With DFT (r2SCAN), we obtain for Si3Ge:N (P-4m2, [N] = 2.5×10²⁰ cm⁻³, 0.694% of Si sites) (ordered alloy, periodic array of neutral dopants, site beside 4 Si, at the undoped r2SCAN lattice, site symmetry m) (remark: not checked against measurements) an average distance from N to its nearest neighbors of 2.174 Å, a distance from N to its closest neighboring atom of 1.840 Å, a longest first-neighbour distance around the nitrogen atom of 3.157 Å, an off-site displacement of the nitrogen atom of 0.60 Å, a net magnetisation per impurity atom of 1 Bohr magnetons and an average first-shell distance around the replaced atom in the undoped lattice of 2.362 Å.